| formula | space group | case | theory | remark | result | measured |
|---|---|---|---|---|---|---|
| Zr5Al2C3 | C2/m | P substituting for C (site 2 of 2), 1 in 9 | PBEsol | - | density of states within about 0.4 eV of the Fermi level 0.377 states/eV per atom | - |
| GeSiO<sub>4</sub> | I4<sub>1</sub>md | bismuth dopant on a germanium site, 1/6 substitution | SCAN | doubtful: it includes the strain energy of another functional's geometry | substitution energy 6.38 eV | - |
| cadmium(II) telluride | - | - | PBE | - | electron effective mass 0.05 electron masses | electron mass = 0.0963 m_e (zincblende, band edge) |
| LaMn2Ge2 | I4/mmm | (101) surface, 11.3 Å film | PBEsol | - | density of states within about 0.2 eV of the Fermi level 0.746 states/eV per atom; spin polarisation near the Fermi level -19.49 %; largest spin moment on one atom 2.868 μB | - |